Relaxed structures from a DFT study of these cases:
- Mg on Ga's site with added H near the interface of pseudomorphic Al0.25Ga0.75N on GaN(0001)
- Mg on Ga's site near the interface of pseudomorphic Al0.25Ga0.75N on GaN(0001)

They can include metastable forms and reference structures, such as a clean host or a free molecule. Learned potentials proposed many of the starting structures, and made any amorphous part.

A periodic cell (Al20Ga139HMgN160, charge +2), relaxed in r2SCAN:
321
Lattice="12.7344 0 0 0 11.0283 0 0 0 25.7721" pbc="T T T"
N 0.001 1.838 0.712
N 3.185 1.836 0.667
N 6.368 1.838 0.712
N 9.552 1.836 0.668
N 1.591 4.592 0.712
N 4.777 4.592 0.712
N 7.958 4.592 0.711
N 11.145 4.593 0.712
N 0.001 7.35 0.667
N 3.184 7.352 0.711
N 6.368 7.35 0.666
N 9.551 7.352 0.71
N 1.594 10.107 0.711
N 4.774 10.106 0.711
N 7.961 10.106 0.711
N 11.141 10.107 0.711
Ga 1.599 0.92 1.333
Ga 4.773 0.92 1.333
Ga 7.967 0.92 1.334
Ga 11.14 0.92 1.333
Ga 0.003 3.674 1.345
Ga 3.186 3.668 1.333
Ga 6.37 3.674 1.344
Ga 9.553 3.668 1.333
Ga 1.589 6.434 1.333
Ga 4.783 6.435 1.333
Ga 7.956 6.434 1.332
Ga 11.15 6.435 1.333
Ga 0.002 9.182 1.332
Ga 3.186 9.188 1.344
Ga 6.37 9.182 1.332
Ga 9.553 9.188 1.344
N 1.592 0.922 3.29
N 4.772 0.921 3.291
N 7.959 0.921 3.291
N 11.139 0.921 3.291
N 3.182 3.675 3.291
N 6.366 3.677 3.298
N 9.549 3.675 3.291
N 12.732 3.677 3.298
N 1.589 6.435 3.29
N 4.776 6.435 3.29
N 7.956 6.435 3.29
N 11.143 6.435 3.29
N 3.182 9.191 3.297
N 6.366 9.189 3.29
N 9.549 9.191 3.297
N 12.733 9.189 3.29
Ga 3.181 1.839 3.931
Ga 6.364 1.838 3.929
Ga 9.548 1.84 3.932
Ga 12.731 1.838 3.928
Ga 1.589 4.596 3.928
Ga 4.772 4.597 3.929
Ga 7.957 4.597 3.929
Ga 11.138 4.597 3.929
Ga 3.181 7.352 3.927
Ga 6.364 7.353 3.932
Ga 9.547 7.352 3.928
Ga 12.731 7.353 3.931
Ga 1.588 10.111 3.926
Ga 4.773 10.111 3.928
Ga 7.955 10.111 3.928
Ga 11.14 10.111 3.928
N 0 1.841 5.882
N 3.184 1.841 5.883
N 6.367 1.842 5.883
N 9.55 1.843 5.884
N 1.592 4.598 5.881
N 4.776 4.598 5.883
N 7.959 4.599 5.883
N 11.141 4.598 5.883
N -0.001 7.355 5.883
N 3.184 7.355 5.881
N 6.368 7.355 5.884
N 9.55 7.355 5.883
N 1.591 10.113 5.88
N 4.776 10.113 5.881
N 7.959 10.113 5.883
N 11.143 10.113 5.882
Ga 1.593 0.922 6.521
Ga 4.778 0.923 6.522
Ga 7.961 0.923 6.523
Ga 11.144 0.923 6.522
Ga 0.002 3.679 6.522
Ga 3.186 3.68 6.522
Ga 6.37 3.68 6.525
Ga 9.552 3.68 6.525
Ga 1.594 6.436 6.521
Ga 4.777 6.436 6.524
Ga 7.961 6.436 6.525
Ga 11.144 6.436 6.524
Ga 0.002 9.194 6.52
Ga 3.185 9.193 6.52
Ga 6.369 9.193 6.522
Ga 9.553 9.193 6.522
N 1.59 0.924 8.471
N 4.775 0.926 8.473
N 7.957 0.927 8.474
N 11.14 0.927 8.473
N 3.182 3.682 8.473
N 6.368 3.683 8.479
N 9.547 3.683 8.477
N 12.732 3.682 8.475
N 1.59 6.438 8.47
N 4.774 6.438 8.475
N 7.958 6.438 8.476
N 11.14 6.438 8.475
N -0.001 9.196 8.47
N 3.181 9.196 8.472
N 6.365 9.195 8.472
N 9.55 9.195 8.474
Ga 3.179 1.844 9.113
Ga 6.364 1.844 9.12
Ga 9.547 1.846 9.117
Ga 12.732 1.843 9.115
Ga 1.589 4.601 9.115
Ga 4.772 4.599 9.118
Ga 7.957 4.604 9.126
Ga 11.137 4.6 9.118
Ga 3.179 7.357 9.113
Ga 6.365 7.358 9.117
Ga 9.547 7.357 9.119
Ga 12.732 7.358 9.111
Ga 1.587 10.115 9.115
Ga 4.772 10.116 9.113
Ga 7.955 10.117 9.111
Ga 11.142 10.116 9.112
N 0.001 1.843 11.064
N 3.181 1.845 11.059
N 6.366 1.846 11.072
N 9.55 1.85 11.067
N 1.593 4.603 11.065
N 4.774 4.599 11.069
N 7.96 4.609 11.083
N 11.137 4.6 11.07
N 0.001 7.359 11.056
N 3.181 7.357 11.06
N 6.367 7.361 11.066
N 9.55 7.358 11.071
N 1.589 10.117 11.065
N 4.773 10.12 11.06
N 7.956 10.122 11.058
N 11.149 10.121 11.06
Ga 1.594 0.925 11.712
Ga 4.771 0.927 11.709
Ga 7.961 0.927 11.712
Ga 11.145 0.928 11.709
Ga 0.002 3.682 11.701
Ga 3.183 3.68 11.712
Ga 6.368 3.684 11.712
Ga 9.55 3.683 11.722
Ga 1.592 6.441 11.71
Ga 4.773 6.439 11.706
Ga 11.15 6.44 11.707
Ga 7.959 6.451 11.725
Ga 0.002 9.194 11.71
Ga 3.184 9.195 11.699
Ga 6.367 9.203 11.702
Ga 9.554 9.205 11.691
N -0.001 3.683 13.643
N 3.181 9.194 13.64
N 6.362 9.18 13.647
N 9.556 9.217 13.625
N 1.621 0.942 13.666
N 4.738 0.947 13.661
N 7.989 0.944 13.666
N 11.115 0.951 13.66
N 3.181 3.645 13.666
N 6.374 3.688 13.668
N 9.538 3.655 13.692
N 1.562 6.455 13.661
N 4.793 6.45 13.651
N 7.928 6.481 13.699
N 11.185 6.452 13.653
N 0 9.159 13.663
Ga 0.001 1.846 14.289
Al 3.178 1.844 14.275
Ga 6.362 1.831 14.284
Al 9.551 1.836 14.273
Ga 1.59 4.603 14.287
Ga 4.767 4.604 14.29
Ga 7.955 4.632 14.271
Ga 11.147 4.606 14.29
Al 0.005 7.356 14.276
Ga 3.179 7.356 14.292
Al 6.33 7.384 14.268
Ga 9.588 7.388 14.284
Ga 1.591 10.113 14.288
Ga 4.767 10.119 14.284
Ga 7.959 10.112 14.285
Ga 11.149 10.123 14.283
N 6.244 7.43 16.115
N 3.175 1.846 16.167
N 6.347 1.819 16.236
N 9.565 1.796 16.163
N 0.008 1.885 16.242
N 1.561 4.582 16.239
N 4.8 4.571 16.244
N 11.178 4.577 16.243
N 0.023 7.349 16.165
N 3.166 7.384 16.242
N 9.684 7.478 16.191
N 1.623 10.096 16.24
N 4.714 10.108 16.235
N 7.993 10.08 16.239
N 11.148 10.121 16.234
N 7.923 4.407 16.274
Ga 1.597 0.922 16.85
Al 0.011 3.682 16.847
Ga 4.776 6.448 16.846
Ga 11.161 6.453 16.846
Mg 7.962 6.755 16.803
Ga 0.009 9.177 16.845
Al 3.175 9.183 16.842
Ga 6.33 9.207 16.838
Al 9.6 9.223 16.832
Ga 4.74 0.908 16.854
Ga 7.965 0.902 16.852
Ga 11.164 0.918 16.855
Al 6.287 3.579 16.852
Ga 9.632 3.583 16.863
Ga 3.17 3.671 16.852
Ga 1.588 6.437 16.854
H 7.892 4.969 17.128
N 0.001 3.672 18.738
N 6.363 3.661 18.735
N 3.182 9.184 18.736
N 9.555 9.186 18.73
N 1.623 0.934 18.806
N 4.738 0.93 18.81
N 7.992 0.93 18.806
N 11.113 0.934 18.81
N 3.18 3.633 18.807
N 9.553 3.625 18.808
N 1.559 6.446 18.81
N 4.804 6.444 18.806
N 7.923 6.426 18.824
N 11.179 6.446 18.805
N 0.001 9.147 18.804
N 6.365 9.144 18.801
Ga 0.001 1.841 19.413
Al 3.181 1.833 19.412
Ga 6.365 1.829 19.417
Al 9.551 1.825 19.416
Ga 1.585 4.589 19.414
Ga 4.778 4.588 19.41
Ga 7.951 4.59 19.436
Ga 11.15 4.591 19.411
Al -0.001 7.347 19.41
Al 6.374 7.332 19.407
Ga 9.539 7.34 19.402
Ga 3.183 7.352 19.411
Ga 1.597 10.1 19.409
Ga 4.768 10.095 19.412
Ga 7.965 10.093 19.404
Ga 11.139 10.097 19.411
N 3.183 1.833 21.302
N 9.551 1.83 21.304
N 0.001 7.348 21.301
N 6.363 7.348 21.304
N 0.001 1.872 21.372
N 6.367 1.867 21.373
N 1.559 4.571 21.372
N 4.809 4.57 21.37
N 7.927 4.562 21.385
N 11.175 4.571 21.371
N 3.183 7.385 21.371
N 9.554 7.385 21.37
N 1.625 10.086 21.369
N 4.742 10.085 21.37
N 7.992 10.083 21.366
N 11.112 10.085 21.37
Ga 1.599 0.917 21.97
Ga 4.768 0.915 21.971
Ga 7.966 0.913 21.971
Ga 11.139 0.916 21.971
Al 0.001 3.672 21.972
Ga 3.184 3.664 21.97
Al 6.365 3.667 21.977
Ga 9.555 3.66 21.975
Ga 1.586 6.433 21.97
Ga 4.782 6.432 21.97
Ga 7.954 6.433 21.963
Ga 11.149 6.433 21.968
Ga 0.002 9.178 21.969
Al 3.184 9.184 21.971
Ga 6.368 9.177 21.968
Al 9.552 9.183 21.968
N 1.625 0.935 23.93
N 4.739 0.935 23.931
N 7.992 0.934 23.931
N 11.108 0.935 23.931
N 3.182 3.633 23.93
N 9.551 3.631 23.934
N -0.001 3.673 23.868
N 6.365 3.671 23.871
N 1.556 6.449 23.93
N 4.808 6.449 23.931
N 7.924 6.449 23.928
N 11.176 6.449 23.93
N -0.001 9.147 23.93
N 6.366 9.147 23.93
N 3.182 9.187 23.867
N 9.55 9.187 23.866
Al 3.182 1.834 24.536
Ga 6.365 1.836 24.528
Al 9.55 1.833 24.537
Ga 12.733 1.838 24.526
Ga 1.587 4.59 24.526
Ga 4.777 4.589 24.527
Ga 7.954 4.59 24.525
Ga 11.145 4.59 24.527
Al 6.366 7.348 24.534
Al 12.733 7.348 24.535
Ga 3.182 7.352 24.526
Ga 9.549 7.352 24.524
Ga 1.594 10.103 24.526
Ga 4.771 10.103 24.526
Ga 7.961 10.102 24.526
Ga 11.138 10.103 24.526

A periodic cell (Al20Ga139HMgN160), relaxed in r2SCAN:
321
Lattice="12.7344 0 0 0 11.0283 0 0 0 25.7721" pbc="T T T"
N 0 1.84 0.716
N 3.183 1.838 0.669
N 6.367 1.839 0.717
N 9.551 1.837 0.672
N 1.59 4.594 0.716
N 4.776 4.593 0.719
N 7.957 4.593 0.716
N 11.145 4.593 0.718
N 0 7.352 0.672
N 3.182 7.355 0.718
N 6.367 7.352 0.671
N 9.551 7.354 0.716
N 1.593 10.108 0.715
N 4.772 10.109 0.717
N 7.96 10.109 0.72
N 11.142 10.108 0.718
Ga 1.597 0.922 1.339
Ga 4.769 0.922 1.341
Ga 7.964 0.922 1.342
Ga 11.138 0.921 1.341
Ga 3.183 3.67 1.341
Ga 9.55 3.67 1.34
Ga 1.586 6.436 1.341
Ga 4.78 6.436 1.339
Ga 7.953 6.436 1.339
Ga 11.147 6.436 1.34
Ga 0 9.184 1.34
Ga 6.366 9.184 1.339
Ga 0 3.675 1.352
Ga 6.367 3.676 1.352
Ga 3.182 9.191 1.352
Ga 9.551 9.189 1.352
N 1.593 0.918 3.294
N 4.772 0.919 3.296
N 7.96 0.919 3.297
N 11.14 0.918 3.296
N -0.001 3.674 3.303
N 3.183 3.672 3.296
N 6.367 3.675 3.303
N 9.55 3.672 3.296
N 1.589 6.432 3.296
N 4.776 6.433 3.295
N 7.956 6.433 3.295
N 11.143 6.433 3.296
N -0.001 9.187 3.296
N 3.182 9.189 3.303
N 6.366 9.186 3.295
N 9.55 9.188 3.303
Ga 0 1.835 3.931
Ga 3.182 1.836 3.935
Ga 6.366 1.836 3.931
Ga 9.551 1.837 3.935
Ga 1.592 4.594 3.931
Ga 4.774 4.594 3.931
Ga 7.959 4.594 3.931
Ga 11.141 4.594 3.931
Ga 3.183 7.35 3.931
Ga 9.55 7.349 3.931
Ga -0.001 7.35 3.935
Ga 6.366 7.35 3.934
Ga 1.59 10.108 3.932
Ga 4.775 10.108 3.931
Ga 7.957 10.107 3.931
Ga 11.143 10.108 3.931
N 0 1.834 5.886
N 3.182 1.835 5.888
N 6.366 1.835 5.886
N 9.551 1.835 5.888
N 1.591 4.593 5.886
N 4.774 4.592 5.887
N 7.959 4.592 5.887
N 11.141 4.592 5.887
N -0.001 7.349 5.888
N 3.182 7.349 5.886
N 6.366 7.349 5.888
N 9.549 7.348 5.886
N 1.59 10.107 5.886
N 4.774 10.106 5.886
N 7.958 10.105 5.886
N 11.142 10.106 5.886
Ga 1.59 0.915 6.523
Ga 4.774 0.916 6.521
Ga 7.957 0.915 6.519
Ga 11.143 0.915 6.521
Ga -0.001 3.673 6.521
Ga 3.182 3.673 6.521
Ga 6.366 3.673 6.521
Ga 9.55 3.673 6.522
Ga 1.59 6.43 6.522
Ga 4.773 6.431 6.521
Ga 7.958 6.43 6.522
Ga 11.141 6.43 6.521
Ga -0.001 9.187 6.522
Ga 3.182 9.188 6.521
Ga 6.366 9.188 6.521
Ga 9.55 9.187 6.521
N 1.59 0.914 8.477
N 4.772 0.915 8.474
N 7.957 0.913 8.472
N 11.143 0.913 8.475
N 0 3.671 8.477
N 3.18 3.672 8.474
N 6.366 3.672 8.479
N 9.549 3.672 8.478
N 1.589 6.429 8.476
N 4.772 6.431 8.474
N 7.957 6.429 8.477
N 11.14 6.43 8.475
N -0.001 9.186 8.476
N 3.181 9.187 8.477
N 6.365 9.187 8.475
N 9.55 9.185 8.478
Ga 0 1.832 9.113
Ga 3.182 1.834 9.111
Ga 6.366 1.829 9.107
Ga 9.55 1.829 9.105
Ga 1.591 4.592 9.113
Ga 4.77 4.593 9.106
Ga 7.959 4.592 9.113
Ga 11.143 4.592 9.108
Ga 3.18 7.348 9.111
Ga 6.364 7.349 9.109
Ga 9.549 7.346 9.114
Ga 12.733 7.348 9.111
Ga 1.589 10.106 9.115
Ga 4.773 10.106 9.111
Ga 7.957 10.105 9.11
Ga 11.143 10.104 9.113
N 0 1.831 11.069
N 3.182 1.835 11.064
N 6.366 1.824 11.062
N 9.552 1.824 11.056
N 1.592 4.593 11.068
N 4.766 4.593 11.059
N 7.96 4.59 11.074
N 11.144 4.592 11.062
N 3.178 7.347 11.065
N 6.363 7.349 11.062
N 9.548 7.343 11.07
N 12.731 7.346 11.063
N 1.587 10.106 11.07
N 4.773 10.107 11.066
N 7.956 10.105 11.064
N 11.145 10.102 11.068
Ga 1.593 0.915 11.709
Ga 4.771 0.914 11.706
Ga 7.96 0.912 11.704
Ga 11.144 0.91 11.704
Ga 0.001 3.671 11.696
Ga 3.18 3.671 11.707
Ga 6.353 3.664 11.67
Ga 9.562 3.659 11.683
Ga 1.587 6.43 11.708
Ga 4.769 6.43 11.701
Ga 7.952 6.436 11.707
Ga 11.142 6.428 11.708
Ga -0.001 9.181 11.709
Ga 3.181 9.186 11.698
Ga 6.364 9.188 11.702
Ga 9.549 9.185 11.696
N 9.565 3.616 13.643
N 0.001 3.669 13.645
N 6.342 3.657 13.621
N 3.181 9.188 13.645
N 9.547 9.185 13.64
N 1.625 0.933 13.669
N 4.742 0.936 13.667
N 7.99 0.931 13.666
N 11.119 0.924 13.663
N 3.181 3.639 13.667
N 1.556 6.447 13.666
N 4.791 6.445 13.652
N 7.915 6.437 13.678
N 11.17 6.439 13.665
N 0 9.145 13.668
N 6.363 9.16 13.653
Ga 7.947 4.548 14.153
Ga 0.003 1.832 14.286
Al 3.183 1.839 14.272
Ga 6.366 1.827 14.281
Al 9.559 1.816 14.262
Ga 1.591 4.594 14.285
Ga 4.768 4.601 14.279
Ga 11.145 4.587 14.28
Al 12.729 7.343 14.276
Ga 3.176 7.351 14.289
Al 6.338 7.361 14.275
Ga 9.552 7.351 14.3
Ga 1.59 10.105 14.287
Ga 4.771 10.109 14.286
Ga 7.955 10.099 14.285
Ga 11.143 10.097 14.284
H 8.662 5.284 16.088
N 6.236 7.433 16.125
N 9.574 1.781 16.158
N 0.007 1.875 16.243
N 3.187 1.856 16.166
N 6.39 1.904 16.24
N 8.02 4.491 16.162
N 1.569 4.58 16.242
N 4.825 4.596 16.239
N 11.173 4.564 16.244
N 0.001 7.342 16.169
N 3.152 7.399 16.244
N 9.59 7.399 16.229
N 1.617 10.098 16.243
N 4.722 10.136 16.242
N 7.985 10.083 16.244
N 11.126 10.085 16.24
Ga 1.606 0.927 16.849
Ga 4.772 0.952 16.849
Al 0.015 3.676 16.845
Ga 3.193 3.682 16.849
Ga 4.757 6.469 16.849
Ga 0.005 9.171 16.848
Al 3.177 9.202 16.843
Ga 6.326 9.21 16.843
Al 9.567 9.181 16.837
Ga 7.969 0.906 16.851
Ga 11.165 0.893 16.853
Ga 9.642 3.549 16.885
Al 6.37 3.699 16.851
Ga 1.577 6.439 16.853
Ga 11.14 6.445 16.856
Mg 7.848 6.677 16.97
N 0.005 3.677 18.736
N 6.384 3.691 18.728
N 3.185 9.197 18.737
N 9.552 9.188 18.736
N 1.631 0.942 18.806
N 7.997 0.938 18.807
N 11.116 0.934 18.809
N 4.75 0.951 18.805
N 3.192 3.645 18.805
N 9.558 3.626 18.817
N 1.557 6.453 18.811
N 4.804 6.461 18.814
N 11.175 6.45 18.815
N 0.002 9.15 18.807
N 6.362 9.155 18.811
N 7.913 6.462 18.94
Ga 0.005 1.845 19.414
Al 3.188 1.845 19.411
Al 9.556 1.826 19.426
Ga 6.376 1.853 19.411
Ga 1.591 4.595 19.414
Ga 4.788 4.604 19.413
Ga 7.963 4.61 19.433
Ga 11.157 4.595 19.42
Ga 3.18 7.364 19.416
Ga 9.546 7.356 19.438
Al 12.733 7.351 19.416
Ga 1.598 10.109 19.412
Ga 4.77 10.115 19.414
Ga 7.965 10.1 19.412
Ga 11.137 10.099 19.415
Al 6.358 7.358 19.459
N 3.185 1.843 21.299
N 9.555 1.835 21.309
N 0 7.353 21.304
N 6.35 7.365 21.341
N 0.002 1.878 21.371
N 6.37 1.88 21.369
N 1.561 4.577 21.371
N 4.813 4.579 21.372
N 7.931 4.566 21.391
N 11.177 4.576 21.375
N 3.179 7.394 21.375
N 9.561 7.397 21.397
N 1.624 10.093 21.37
N 4.74 10.098 21.372
N 7.992 10.091 21.373
N 11.111 10.091 21.373
Ga 1.601 0.925 21.975
Ga 4.769 0.928 21.975
Ga 7.966 0.923 21.978
Ga 11.141 0.921 21.979
Al 0.003 3.677 21.978
Ga 3.186 3.672 21.976
Al 6.37 3.677 21.984
Ga 9.554 3.666 21.985
Ga 1.584 6.439 21.977
Ga 4.773 6.439 21.989
Ga 7.951 6.44 21.971
Ga 11.152 6.438 21.985
Ga 0.001 9.183 21.977
Al 3.183 9.194 21.978
Ga 6.363 9.194 21.988
Al 9.552 9.194 21.986
N 1.628 0.94 23.931
N 4.741 0.942 23.932
N 7.994 0.941 23.934
N 11.11 0.939 23.934
N 3.184 3.637 23.932
N 9.554 3.635 23.939
N 0.001 3.676 23.87
N 6.365 3.676 23.875
N 1.556 6.454 23.934
N 4.806 6.452 23.942
N 7.923 6.454 23.934
N 11.179 6.452 23.94
N 0 9.15 23.933
N 3.183 9.192 23.87
N 6.366 9.156 23.942
N 9.55 9.195 23.877
Ga 0.002 1.843 24.536
Al 3.184 1.839 24.543
Ga 6.367 1.843 24.538
Al 9.552 1.838 24.546
Ga 1.589 4.594 24.535
Ga 4.778 4.593 24.54
Ga 7.956 4.595 24.535
Ga 11.148 4.593 24.539
Al 0 7.353 24.546
Ga 3.181 7.358 24.538
Al 6.367 7.353 24.543
Ga 9.55 7.357 24.534
Ga 1.596 10.108 24.535
Ga 4.77 10.11 24.538
Ga 7.963 10.11 24.541
Ga 11.14 10.108 24.538

A periodic cell (Al20Ga139HMgN160), relaxed in r2SCAN:
321
Lattice="12.7344 0 0 0 11.0283 0 0 0 25.7721" pbc="T T T"
N 3.181 1.838 0.668
N 6.365 1.839 0.715
N 9.549 1.837 0.669
N 12.732 1.84 0.713
N 1.588 4.594 0.714
N 4.774 4.594 0.717
N 7.955 4.594 0.713
N 11.143 4.594 0.716
N 3.18 7.355 0.717
N 6.365 7.353 0.669
N 9.549 7.354 0.714
N 12.732 7.353 0.67
N 1.591 10.109 0.714
N 4.77 10.109 0.716
N 7.959 10.109 0.717
N 11.139 10.108 0.715
Ga 1.594 0.923 1.337
Ga 4.768 0.923 1.338
Ga 7.962 0.922 1.339
Ga 11.135 0.922 1.338
Ga 3.181 3.67 1.339
Ga 6.365 3.676 1.349
Ga 9.548 3.67 1.337
Ga 1.584 6.436 1.339
Ga 4.778 6.437 1.338
Ga 7.952 6.436 1.337
Ga 11.145 6.436 1.338
Ga 6.364 9.184 1.338
Ga 12.732 9.185 1.339
Ga 12.732 3.676 1.35
Ga 3.18 9.191 1.351
Ga 9.549 9.19 1.35
N 1.592 0.921 3.292
N 4.772 0.922 3.293
N 7.959 0.921 3.294
N 11.139 0.921 3.293
N 3.182 3.675 3.294
N 6.366 3.677 3.3
N 9.549 3.675 3.293
N 12.733 3.677 3.301
N 1.588 6.435 3.294
N 4.776 6.435 3.293
N 7.956 6.435 3.293
N 11.143 6.435 3.294
N 3.182 9.192 3.301
N 6.365 9.189 3.294
N 9.549 9.191 3.301
N 12.733 9.189 3.294
Ga -0.001 1.838 3.929
Ga 3.182 1.839 3.933
Ga 6.365 1.839 3.929
Ga 9.55 1.84 3.932
Ga 1.591 4.596 3.929
Ga 4.773 4.597 3.929
Ga 7.958 4.597 3.929
Ga 11.14 4.597 3.929
Ga 3.183 7.353 3.929
Ga 6.366 7.353 3.932
Ga 9.549 7.352 3.929
Ga 12.733 7.353 3.933
Ga 1.59 10.112 3.929
Ga 4.775 10.111 3.929
Ga 7.957 10.111 3.929
Ga 11.142 10.111 3.929
N 0 1.84 5.884
N 3.183 1.84 5.886
N 6.366 1.84 5.884
N 9.55 1.841 5.886
N 1.592 4.597 5.884
N 4.775 4.597 5.884
N 7.959 4.598 5.884
N 11.142 4.597 5.885
N 0 7.354 5.886
N 3.184 7.354 5.883
N 6.367 7.354 5.886
N 9.55 7.354 5.885
N 1.591 10.112 5.883
N 4.775 10.112 5.884
N 7.958 10.112 5.885
N 11.142 10.112 5.885
Ga 1.591 0.921 6.521
Ga 4.775 0.922 6.52
Ga 7.958 0.922 6.519
Ga 11.142 0.922 6.519
Ga 0 3.678 6.519
Ga 3.183 3.679 6.52
Ga 6.367 3.679 6.52
Ga 9.55 3.679 6.52
Ga 1.593 6.435 6.518
Ga 4.775 6.435 6.519
Ga 7.959 6.435 6.52
Ga 11.142 6.435 6.52
Ga 0 9.194 6.518
Ga 3.183 9.193 6.519
Ga 6.366 9.193 6.519
Ga 9.55 9.192 6.52
N 1.592 0.922 8.475
N 4.776 0.923 8.474
N 7.959 0.924 8.472
N 11.143 0.924 8.473
N 0.002 3.678 8.475
N 3.184 3.679 8.473
N 6.368 3.68 8.476
N 9.55 3.679 8.474
N 1.594 6.435 8.472
N 4.776 6.436 8.473
N 7.96 6.436 8.475
N 11.143 6.436 8.476
N 0.002 9.195 8.471
N 3.183 9.194 8.474
N 6.366 9.194 8.472
N 9.551 9.194 8.477
Ga 0.001 1.84 9.111
Ga 3.184 1.842 9.11
Ga 6.367 1.841 9.111
Ga 9.55 1.841 9.109
Ga 1.594 4.598 9.11
Ga 4.774 4.598 9.109
Ga 7.96 4.599 9.112
Ga 11.143 4.596 9.106
Ga 0.004 7.357 9.102
Ga 3.185 7.355 9.108
Ga 6.367 7.356 9.107
Ga 9.55 7.354 9.111
Ga 1.592 10.114 9.111
Ga 4.775 10.114 9.109
Ga 7.955 10.116 9.104
Ga 11.147 10.115 9.105
N 0.002 1.839 11.067
N 3.184 1.843 11.062
N 6.367 1.84 11.066
N 9.552 1.842 11.062
N 1.596 4.599 11.065
N 4.773 4.599 11.062
N 7.962 4.6 11.068
N 11.144 4.594 11.06
N 0.009 7.359 11.053
N 3.185 7.355 11.062
N 6.367 7.357 11.059
N 9.553 7.354 11.072
N 1.591 10.115 11.066
N 4.776 10.117 11.063
N 7.954 10.12 11.058
N 11.151 10.119 11.06
Ga 1.595 0.924 11.706
Ga 4.773 0.925 11.706
Ga 7.959 0.927 11.706
Ga 11.143 0.926 11.705
Ga 0.004 3.678 11.694
Ga 3.186 3.678 11.707
Ga 6.366 3.68 11.696
Ga 9.552 3.678 11.707
Ga 1.596 6.437 11.701
Ga 4.775 6.436 11.7
Ga 7.951 6.436 11.705
Ga 11.159 6.431 11.68
Ga 0.003 9.193 11.701
Ga 3.185 9.194 11.694
Ga 6.365 9.196 11.699
Ga 9.551 9.21 11.668
N 0.004 3.678 13.643
N 6.365 3.681 13.639
N 11.196 6.45 13.64
N 3.183 9.194 13.642
N 9.552 9.223 13.618
N 1.623 0.941 13.666
N 4.742 0.944 13.664
N 7.99 0.944 13.667
N 11.114 0.941 13.666
N 3.185 3.645 13.666
N 9.556 3.644 13.664
N 1.568 6.451 13.659
N 4.802 6.451 13.651
N 7.933 6.467 13.675
N 0.001 9.158 13.663
N 6.364 9.171 13.65
Ga 9.582 7.388 14.148
Ga 0.002 1.84 14.283
Al 3.183 1.844 14.272
Ga 6.364 1.844 14.284
Al 9.551 1.842 14.274
Ga 1.596 4.598 14.284
Ga 4.778 4.602 14.286
Ga 7.957 4.592 14.298
Ga 11.147 4.595 14.278
Al 0.016 7.355 14.259
Ga 3.188 7.356 14.281
Al 6.347 7.372 14.274
Ga 1.594 10.114 14.283
Ga 4.772 10.117 14.286
Ga 7.948 10.116 14.277
Ga 11.148 10.117 14.279
H 9.295 6.4 16.069
N 6.24 7.424 16.124
N 3.175 1.847 16.166
N 9.556 1.821 16.167
N 6.36 1.855 16.241
N 12.725 1.862 16.241
N 7.936 4.527 16.227
N 1.558 4.574 16.242
N 4.809 4.581 16.244
N 11.177 4.58 16.241
N 9.663 7.35 16.159
N 0.041 7.36 16.155
N 3.157 7.396 16.237
N 1.613 10.099 16.24
N 4.718 10.117 16.241
N 7.981 10.069 16.236
N 11.094 10.056 16.238
Ga 1.596 0.926 16.848
Ga 7.963 0.912 16.844
Ga 11.129 0.904 16.847
Al 0.001 3.662 16.842
Ga 3.187 3.672 16.849
Al 6.378 3.659 16.835
Ga 4.748 6.456 16.841
Ga 0.004 9.185 16.849
Al 3.173 9.196 16.842
Ga 6.327 9.189 16.846
Al 9.527 9.178 16.847
Ga 4.756 0.93 16.85
Ga 9.537 3.659 16.853
Ga 1.603 6.431 16.852
Ga 11.283 6.414 16.884
Mg 7.695 6.399 16.971
N 6.368 3.673 18.734
N 12.731 3.67 18.734
N 3.177 9.189 18.735
N 9.543 9.167 18.725
N 1.622 0.937 18.805
N 4.736 0.94 18.808
N 7.99 0.929 18.802
N 11.105 0.925 18.803
N 3.181 3.639 18.806
N 9.55 3.631 18.812
N 1.556 6.449 18.808
N 11.183 6.45 18.815
N 4.805 6.454 18.81
N 12.731 9.147 18.804
N 6.355 9.152 18.812
N 7.91 6.455 18.939
Al 3.18 1.84 19.411
Ga 6.365 1.843 19.41
Al 9.547 1.831 19.41
Ga 12.729 1.838 19.41
Ga 1.584 4.588 19.413
Ga 4.783 4.592 19.41
Ga 7.951 4.592 19.436
Ga 11.144 4.58 19.418
Ga 9.536 7.341 19.432
Al 0.006 7.353 19.425
Ga 3.182 7.358 19.416
Ga 1.595 10.106 19.412
Ga 4.762 10.109 19.414
Ga 7.955 10.096 19.411
Ga 11.129 10.094 19.409
Al 6.357 7.357 19.457
N 3.178 1.838 21.3
N 9.549 1.833 21.299
N -0.001 7.351 21.308
N 6.347 7.361 21.339
N 6.364 1.872 21.369
N 12.73 1.873 21.368
N 1.555 4.574 21.37
N 4.806 4.575 21.371
N 7.924 4.562 21.394
N 11.173 4.574 21.373
N 3.176 7.39 21.374
N 9.559 7.391 21.389
N 1.619 10.089 21.369
N 4.734 10.092 21.373
N 7.989 10.085 21.369
N 11.104 10.086 21.366
Ga 1.594 0.922 21.974
Ga 4.764 0.923 21.974
Ga 7.962 0.919 21.973
Ga 11.132 0.918 21.973
Ga 3.181 3.668 21.974
Al 6.362 3.671 21.982
Ga 9.548 3.662 21.982
Al 12.731 3.673 21.976
Ga 1.583 6.434 21.979
Ga 4.77 6.434 21.988
Ga 7.947 6.435 21.968
Ga 11.148 6.434 21.984
Al 3.178 9.19 21.978
Ga 6.359 9.19 21.987
Al 9.548 9.188 21.982
Ga 12.73 9.182 21.977
N 1.623 0.938 23.93
N 4.736 0.939 23.931
N 7.991 0.939 23.93
N 11.105 0.937 23.929
N 3.179 3.635 23.931
N 9.55 3.633 23.936
N 6.361 3.673 23.874
N 12.732 3.674 23.868
N 1.553 6.452 23.934
N 4.803 6.451 23.941
N 7.921 6.452 23.932
N 11.176 6.451 23.938
N 12.73 9.149 23.932
N 3.179 9.19 23.87
N 6.363 9.154 23.94
N 9.547 9.191 23.873
Al 3.18 1.838 24.542
Ga 6.364 1.841 24.535
Al 9.548 1.836 24.543
Ga 12.731 1.841 24.533
Ga 1.585 4.591 24.534
Ga 4.774 4.59 24.538
Ga 7.952 4.593 24.531
Ga 11.144 4.59 24.537
Ga 3.179 7.356 24.538
Al 6.364 7.352 24.541
Ga 9.546 7.355 24.533
Al 12.732 7.351 24.545
Ga 1.592 10.107 24.534
Ga 4.766 10.108 24.537
Ga 7.96 10.108 24.538
Ga 11.136 10.106 24.536
